Computed values

Within PBE0-D3(BJ)//ωB97X-D3(BJ), Ru(CO)₃ + CH₃CH₂I → Ru(C₂H₅)I(CO)₃ (gas phase, oxidative addition) (remark: the same calculation in ωB97M-V missed its lab check on activation energies; a lower saddle may exist; part of the path wasn't followed, so the barrier may be higher; backside and radical paths weren't searched) is found to have an activation enthalpy ΔH‡ at 298 K relative to separated reactants (singlet pathway) of -72.7 kJ/mol.
the gas-phase silylation Rh(acac)(cod) + Si2H6 → Rh(SiH3)(cod) + SiH3OC(CH3)(CHC(CH3)(O)) (acac: acetylacetonate, cod: 1,5-cyclooctadiene) was studied in ωB97M-V//ωB97X-D3(BJ) (remark: not checked against measurements; a far lower saddle may exist), where its H(TS) − ΣH(isolated starting reactants) at 298 K for step 2 of 2 on the singlet path equals 28.1 kJ/mol.
Within r²SCAN-D4//ωB97X-D3(BJ), the silyl-transfer reaction RhCl(PF₃)₂ + SiH₂Cl₂ → Rh(SiHCl₂)(PF₃)₂ + HCl in the gas phase (remark: not checked against measurements) is found to have a H(TS) − ΣH(isolated starting reactants) at 298 K for step 2 of 2 on the singlet path of -22.6 kJ/mol.
Within r²SCAN-D4//ωB97X-D3(BJ), the gas-phase silylation Ir(CH2CHCHCH2)Cp + SiH4 → Ir(CH2CHCHCH2)(SiH3) + CpH (remark: not checked against measurements) is found to have a H(TS) − ΣH(isolated starting reactants) at 298 K for step 2 of 2 on the singlet path of 84.6 kJ/mol.
the gas-phase reaction HfCl4 + SiH3OSiOSiH3 → Hf(SiCl(OSiH3)2)Cl3 (second reactant: a molecular model of a twofold Si, which is a silylene; surface modeled: silica) was studied in CCSD(T)//ωB97X-D3(BJ) (remark: not checked against measurements; its basis overbinds saddles with such heavy atoms, so the barrier is probably too low), where its H(TS) − ΣH(isolated starting reactants) at 298 K for step 1 of 2 on the singlet path equals -47.3 kJ/mol.
the gas-phase ligand exchange Ru(Me-amd)2(CO)2 + AlH3 → RuH(Me-amd)(CO)2 + AlH2(Me-amd) (Me-amd: N,N'-dimethylacetamidinate) was studied in PW6B95-D3(BJ)//ωB97X-D3(BJ) (remark: not checked against measurements; one step's saddle wasn't found in DFT), where its H(TS) − ΣH(isolated starting reactants) at 298 K for step 1 of 2 on the singlet path equals -92.2 kJ/mol.
Within PW6B95-D3(BJ)//ωB97X-D3(BJ), gas-phase ligand exchange between Ir(acac)(CO)₂ and SiCl₄ forming IrCl(CO)₂ and SiCl₃OC(CH₃)(CHC(CH₃)(O)) (acac: acetylacetonate) (remark: not checked against measurements) is found to have a H(TS) − ΣH(isolated starting reactants) at 298 K for step 2 of 2 on the singlet path of 38.8 kJ/mol.
the gas-phase protolysis NbBr5 + N2H4 → Nb(NH2NH)Br4 + HBr was studied in ωB97M-V//ωB97X-D3(BJ) (remark: this method missed its lab check on activation energies), where its H(TS) − ΣH(isolated starting reactants) at 298 K for step 2 of 2 on the singlet path equals -48.3 kJ/mol.
RhH(CO)₃ + HI → RhH₂I(CO)₃ (gas phase, oxidative addition) was studied in PW6B95-D3(BJ)//ωB97X-D3(BJ) (remark: the same calculation in ωB97M-V missed its lab check on activation energies; part of the path wasn't followed, so the barrier may be higher), where its activation enthalpy ΔH‡ at 298 K relative to separated reactants (singlet pathway) equals -12.9 kJ/mol.
the gas-phase protolysis Pt(MeCp)(CH3)3 + HCOOH → Pt(HCOO)(MeCp)(CH3)2 + CH4 was studied in PBE0-D3(BJ)//ωB97X-D3(BJ) (remark: the same calculation in ωB97M-V missed its lab check on activation energies), where its H(TS) − ΣH(isolated starting reactants) at 298 K for step 1 of 2 on the singlet path equals 134.5 kJ/mol.
Within ωB97M-V//ωB97X-D3(BJ), RuH₂(PF₃)₃ + H₂ → RuH₄(PF₃)₃ (gas phase, oxidative addition) (remark: this method missed its lab check on activation energies) is found to have a H(TS) − ΣH(isolated starting reactants) at 298 K for step 2 of 2 on the singlet path of -66.5 kJ/mol.
Within ωB97M-V//ωB97X-D3(BJ), the gas-phase reaction RuCp2 + Si(NH2)4 → Ru(NH2)Cp + Si(NH2)3(cyclo[CHCHCHCHCH]) (second reactant: a molecular model of an amino group; surface modeled: silicon nitride) (remark: not checked against measurements; another of the model's groups binds in the highest saddle, which may lie too low) is found to have a H(TS) − ΣH(isolated starting reactants) at 298 K for step 1 of 2 on the singlet path of 241.3 kJ/mol.
Within PW6B95-D3(BJ)//ωB97X-D3(BJ), the gas-phase ligand exchange Pt(MeCp)(CH3)3 + AlCl3 → Pt(CH3)3Cl + Al(MeCp)Cl2 (remark: not checked against measurements) is found to have a H(TS) − ΣH(isolated starting reactants) at 298 K for step 1 of 2 on the singlet path of -33.3 kJ/mol.
the gas-phase reaction Ru(C2H5)Cp(CO)2 + HOSiH2OSiH2OH → Ru(OSiH2OSiH2OH)Cp(CO)2 + C2H6 (second reactant: a molecular model of a pair of neighbouring silanols; surface modeled: silica) was studied in PW6B95-D3(BJ)//ωB97X-D3(BJ) (remark: not checked against measurements; a proton relay through the neighboring OH wasn't searched, and can be far lower; a lower saddle may exist), where its H(TS) − ΣH(isolated starting reactants) at 298 K for step 2 of 2 on the singlet path equals 124.2 kJ/mol.
the gas-phase silylation Ru(EtCp)2 + SiH4 → Ru(EtCp)(SiH3) + EtCpH (EtCpH: 1-ethylcyclopentadiene) was studied in PW6B95-D3(BJ)//ωB97X-D3(BJ) (remark: not checked against measurements), where its H(TS) − ΣH(isolated starting reactants) at 298 K for step 1 of 2 on the singlet path equals 139.7 kJ/mol.
the gas-phase ligand exchange Ir(EtCp)(chd) + AlCl3 → Ir(chd)Cl + Al(EtCp)Cl2 (chd: 1,3-cyclohexadiene) was studied in PW6B95-D3(BJ)//ωB97X-D3(BJ) (remark: not checked against measurements), where its H(TS) − ΣH(isolated starting reactants) at 298 K for step 1 of 2 on the singlet path equals -4.6 kJ/mol.
Within r²SCAN-D4//ωB97X-D3(BJ), the gas-phase reaction Ru(cyclo[CHCHCHCHN])(EtCp) + Si(NH2)4 → Ru(EtCp)(NH2) + Si(NH2)3(cyclo[NCHCHCHCH]) (second reactant: a molecular model of an amino group; surface modeled: silicon nitride) (remark: not checked against measurements) is found to have a H(TS) − ΣH(isolated starting reactants) at 298 K for step 1 of 2 on the singlet path of 76.6 kJ/mol.
Within r²SCAN-D4//ωB97X-D3(BJ), the gas-phase oxidative addition Ru(C2H5)Cp(CO) + H2 → RuH2(C2H5)Cp(CO) (remark: the same calculation in ωB97M-V missed its lab check on activation energies; part of the path wasn't followed, so the barrier may be higher; a lower saddle may exist; one step's saddle wasn't found in DFT) is found to have a H(TS) − ΣH(isolated starting reactants) at 298 K for step 1 of 2 on the singlet path of 54.9 kJ/mol.
Within r²SCAN-D4//ωB97X-D3(BJ), the gas-phase ligand exchange TiF4 + AlH3 → TiHF3 + AlH2F (remark: not checked against measurements) is found to have a H(TS) − ΣH(isolated starting reactants) at 298 K for step 2 of 2 on the singlet path of -70.1 kJ/mol.
the gas-phase oxidative addition Rh(CH2CHCH2)(CO)2 + H2 → RhH2(CH2CHCH2)(CO)2 was studied in CCSD(T)//ωB97X-D3(BJ) (remark: the same calculation in ωB97M-V missed its lab check on activation energies; its basis overbinds saddles with such heavy atoms, so the barrier is probably too low), where its H(TS) − ΣH(isolated starting reactants) at 298 K for step 1 of 2 on the singlet path equals 36.3 kJ/mol.
the gas-phase ligand exchange Cu(acac)2 + AlH(CH3)2 → CuH(acac) + Al(acac)(CH3)2 (acac: acetylacetonate) was studied in ωB97M-V//ωB97X-D3(BJ) (remark: not checked against measurements), where its transition-state enthalpy at 298 K (relative to the separated reactants, doublet path, step 1 of 2) equals -104.8 kJ/mol.
Within ωB97M-V//ωB97X-D3(BJ), the gas-phase protolysis Pt(CH3)3Cp + HCl → Pt(CH3)2CpCl + CH4 (remark: this method missed its lab check on activation energies) is found to have a H(TS) − ΣH(isolated starting reactants) at 298 K for step 1 of 2 on the singlet path of 117.1 kJ/mol.
the gas-phase reaction in which SiH₂Cl₂ adds oxidatively to the acetylacetonato complex Rh(acac)(CO) to produce Rh(SiH₂Cl)(acac)Cl(CO) (acac: acetylacetonate) was studied in PBE0-D3(BJ)//ωB97X-D3(BJ) (remark: the same calculation in ωB97M-V missed its lab check on activation energies), where its H(TS) − ΣH(isolated starting reactants) at 298 K for step 2 of 2 on the singlet path equals -94.5 kJ/mol.
the gas-phase oxidative addition Cu(hfac) + Si2H6 → Cu(SiH3)2(hfac) (hfac: hexafluoroacetylacetonate) was studied in ωB97M-V//ωB97X-D3(BJ) (remark: this method missed its lab check on activation energies), where its H(TS) − ΣH(isolated starting reactants) at 298 K for step 2 of 2 on the singlet path equals -80.2 kJ/mol.
Within ωB97M-V//ωB97X-D3(BJ), the gas-phase ligand exchange Ir(acac)(CO)2 + AlCl3 → IrCl(CO)2 + Al(acac)Cl2 (acac: acetylacetonate) (remark: not checked against measurements) is found to have a H(TS) − ΣH(isolated starting reactants) at 298 K for step 1 of 2 on the singlet path of -90.7 kJ/mol.
Within ωB97M-V//ωB97X-D3(BJ), the gas-phase reaction SiCl(CH3)3 + Si(NH2)(OSiH3)3 → Si(CH3)3(NHSi(OSiH3)3) + HCl (second reactant: a molecular model of an amino group on oxide; surface modeled: silicon oxynitride) (remark: not checked against measurements) is found to have a H(TS) − ΣH(isolated starting reactants) at 298 K for step 1 of 2 on the singlet path of 72.8 kJ/mol.
Within PW6B95-D3(BJ)//ωB97X-D3(BJ), the ligand-exchange pathway from SiF₄ + Al(CH₃)₂Cl to SiClF₃ + Al(CH₃)₂F in the gas phase (remark: not checked against measurements) is found to have a H(TS) − ΣH(isolated starting reactants) at 298 K for step 1 of 2 on the singlet path of 13.4 kJ/mol.
Within ωB97M-V//ωB97X-D3(BJ), Ru(CH₂CHCHCH₂)(CO)₂ + SiH₂Cl₂ → RuH(CH₂CHCHCH₂)(SiHCl₂)(CO)₂ (gas phase, oxidative addition) (remark: this method missed its lab check on activation energies; a far lower saddle may exist) is found to have a H(TS) − ΣH(isolated starting reactants) at 298 K for step 2 of 2 on the singlet path of 13.8 kJ/mol.
Within PW6B95-D3(BJ)//ωB97X-D3(BJ), the gas-phase ligand exchange MoF6 + AlH(CH3)2 → MoHF5 + Al(CH3)2F (remark: not checked against measurements) is found to have a H(TS) − ΣH(isolated starting reactants) at 298 K for step 2 of 2 on the singlet path of -122.6 kJ/mol.
Within PW6B95-D3(BJ)//ωB97X-D3(BJ), the gas-phase reaction SiCl(CH3)3 + Si(NH2)(OSiH3)3 → Si(CH3)3(NH2) + SiCl(OSiH3)3 (second reactant: a molecular model of an amino group on oxide; surface modeled: silicon oxynitride) (remark: not checked against measurements) is found to have a H(TS) − ΣH(isolated starting reactants) at 298 K for step 1 of 2 on the singlet path of 67.3 kJ/mol.
the addition MoO₂F₂(g) + HCHO(g) → Mo(HCOO)(OH)F₂(g) was studied in ωB97M-V//ωB97X-D3(BJ) (remark: not checked against measurements), where its H(TS) − ΣH(isolated starting reactants) at 298 K for step 1 of 2 on the singlet path equals 42.0 kJ/mol.
Within PW6B95-D3(BJ)//ωB97X-D3(BJ), the gas-phase ligand exchange Ir(MeCp)(chd) + Al(CH3)3 → Ir(CH3)(chd) + Al(MeCp)(CH3)2 (chd: 1,3-cyclohexadiene) (remark: not checked against measurements) is found to have a H(TS) − ΣH(isolated starting reactants) at 298 K for step 1 of 2 on the singlet path of 73.3 kJ/mol.